Calculated properties

[DFT-PBEsol] YHg2Ga2 (I4/mmm), on the lattice of YZn2Ga2: near-Fermi-level density of states (DOS, window half-width ≈ 0.2 eV) = 0.252 states/eV per atom
[DFT-r2SCAN] TiCr2AlC2 (P63/mmc): near-Fermi-level density of states (DOS, window half-width ≈ 0.4 eV) = 0.470 states/eV per atom, spin polarization near the Fermi level = 39.65 %, largest local spin magnetic moment μ_spin = 2.091 μB